1. monoclinic HfO2 [P21/c], F on O's site next to a vacancy of O, charge -2, spin 1/2, on the O site with 4 Hf at a mean 2.20 Å and the O site with 3 Hf at a mean 2.08 Å, about C1 symmetry, nucleus: O with 4 Hf at 2.10 to 2.26 Å, 2.2 Å from the atom with the most spin: r2SCAN on HSE06 geometries (remark: in a test radical the isotropic part was over 25% off the all-electron value) ¹⁷O A_iso -6.25 MHz, ¹⁷O anisotropic HFCC A_aniso (A∥ = A_iso + 2A_aniso) -2.48 MHz
2. α-quartz SiO2 [P3221], B on Si's site next to N on O's site, charge 0, spin 1, about C1 symmetry, nucleus: O with 1 B at 1.43 Å and 1 Si at 1.61 Å, 2.34 Å from the atom with the most spin: r2SCAN on HSE06 geometries (remark: the ground state is unsure; HSE06, which gave the structure, may spread the hole too far; in a test radical the isotropic part was over 25% off the all-electron value) ¹⁷O A_iso -17.2 MHz, ¹⁷O anisotropic HFCC A_aniso (A∥ = A_iso + 2A_aniso) -10.2 MHz